DFT results

TiVGe in P4/nmm, No. 129
functional: MACE-MPA-0 (machine-learned potential)
shear modulus (Hill average): 75.43 GPa
Young's modulus (Hill average): 195.5 GPa
elastic constant C11: 208.9 GPa
elastic constant C12: 161.4 GPa
elastic constant C13: 91.81 GPa
elastic constant C33: 332.4 GPa

yttrium disulfide in P$\bar{1}$, No. 2
functional: SevenNet-0+D3(BJ) (machine-learned potential)
shear modulus (Hill average): 19.79 GPa
Young's modulus (Hill average): 54.34 GPa
Poisson's ratio (Hill average): 0.373
longitudinal speed of sound in a polycrystal: 5.107 km/s
transverse speed of sound in a polycrystal: 2.299 km/s
elastic Debye temperature: 272.9 K

YTa3N6 in P21/m
functional: DFT (PBEsol)
shear modulus (Hill average): 118.7 GPa
Young's modulus (Hill average): 309.1 GPa
Poisson's ratio (Hill average): 0.301

Ni$_6$AuAg$_3$Sn$_2$ in P3m1, No. 156
functional: DFT (PBEsol)
shear modulus (Hill average): 47.09 GPa
Young's modulus (Hill average): 126.6 GPa
elastic constant C11: 203.5 GPa
elastic constant C12: 101.3 GPa
elastic constant C13: 94.90 GPa
elastic constant C33: 230.0 GPa

NbCo3C4 in Pm-3m
functional: PET-OMat-S (machine-learned potential)
shear modulus (Hill average): 105.1 GPa
Young's modulus (Hill average): 277.3 GPa
highest zone-centre vibration of the computed cell: 753.2 cm⁻¹
Poisson's ratio (Hill average): 0.319
longitudinal speed of sound in a polycrystal: 7.406 km/s
transverse speed of sound in a polycrystal: 3.815 km/s

RuAgF6 in P-31c
functional: DFT (PBEsol)
shear modulus (Hill average): 6.96 GPa
Young's modulus (Hill average): 17.47 GPa
elastic constant C11: 17.59 GPa
elastic constant C12: 5.58 GPa

La2GeS5 in Pbam
functional: SevenNet-l3i5 (machine-learned potential)
shear modulus (Hill average): 32.66 GPa
Young's modulus (Hill average): 85.77 GPa
Poisson's ratio (Hill average): 0.313
longitudinal speed of sound in a polycrystal: 4.979 km/s
transverse speed of sound in a polycrystal: 2.597 km/s
elastic Debye temperature: 309.2 K

TlNiGaF6 in P312
functional: DFT (PBEsol)
shear modulus (Hill average): 16.16 GPa
Young's modulus (Hill average): 43.12 GPa
elastic constant C11: 84.45 GPa
elastic constant C12: 43.98 GPa
elastic constant C13: 27.05 GPa
elastic constant C33: 48.42 GPa

La$_2$Cu$_2$GeSn in P$\bar{6}$m2, No. 187
functional: DFT (PBEsol)
shear modulus (Hill average): 44.51 GPa
Young's modulus (Hill average): 112.4 GPa
elastic constant C11: 158.4 GPa
elastic constant C12: 58.91 GPa
elastic constant C13: 52.92 GPa
elastic constant C33: 91.36 GPa

ZrNb$_3$C$_3$ in R3m, No. 160
functional: MACE-MPA-0 (machine-learned potential)
remark: doubtful: the cell is unstable against strain in DFT
shear modulus (Hill average): 51.40 GPa
Young's modulus (Hill average): 143.6 GPa
elastic constant C11: 407.5 GPa
elastic constant C12: 153.1 GPa
elastic constant C13: 150.2 GPa
elastic constant C33: 359.8 GPa

CdHg2Zn2Se5 in Imm2
functional: Stillinger-Weber (force field)
shear modulus (Hill average): 24.30 GPa
Young's modulus (Hill average): 63.89 GPa
Poisson's ratio (Hill average): 0.315
longitudinal speed of sound in a polycrystal: 3.665 km/s
transverse speed of sound in a polycrystal: 1.905 km/s
elastic Debye temperature: 214.9 K

Mn2CoPtNi8 in P2/m
functional: MACE-MPA-0 (machine-learned potential)
shear modulus (Hill average): 92.17 GPa
Young's modulus (Hill average): 238.3 GPa
Poisson's ratio (Hill average): 0.293

Cd$_4$HgS$_2$Te$_3$ in Cm, No. 8
functional: Stillinger-Weber (force field)
shear modulus (Hill average): 22.94 GPa
Young's modulus (Hill average): 59.41 GPa
highest zone-centre vibration of the computed cell: 352.1 cm⁻¹
Poisson's ratio (Hill average): 0.295
longitudinal speed of sound in a polycrystal: 3.606 km/s
transverse speed of sound in a polycrystal: 1.944 km/s

In$_6$Bi$_2$SbSe$_3$ in C2/m, No. 12
functional: PET-MAD-S 1.6 (machine-learned potential)
shear modulus (Hill average): 28.18 GPa
Young's modulus (Hill average): 72.54 GPa
highest zone-centre vibration of the computed cell: 155.6 cm⁻¹
Poisson's ratio (Hill average): 0.287
longitudinal speed of sound in a polycrystal: 3.574 km/s
transverse speed of sound in a polycrystal: 1.953 km/s

CoPt$_2$Ni in R$\bar{3}$m, No. 166
functional: MACE-MPA-0 (machine-learned potential)
shear modulus (Hill average): 93.30 GPa
Young's modulus (Hill average): 246.2 GPa
elastic constant C11: 378.7 GPa
elastic constant C12: 176.7 GPa
elastic constant C13: 145.8 GPa
elastic constant C33: 356.6 GPa

Ca3ScNBiSb in C2/c
functional: PET-OMat-S (machine-learned potential)
shear modulus (Hill average): 33.30 GPa
Young's modulus (Hill average): 82.69 GPa
highest zone-centre vibration of the computed cell: 468.2 cm⁻¹
energy of mixing from Ca3ScNSb2 and Ca3ScNBi2 in the Immm structure: 1.588 meV/atom
Poisson's ratio (Hill average): 0.241
longitudinal speed of sound in a polycrystal: 4.496 km/s